With PBEsol+SOC, we obtain for Co2Pt in I41/amd a net magnetic moment of 1.3 μB per atom.

With r²SCAN, we obtain for a (110) film of WNi$_{2}$ (roughly 11 Å in thickness, a {111} face of the cubic parent, outermost nickel substituted with iron) a net magnetic moment of 0.6 μB per atom.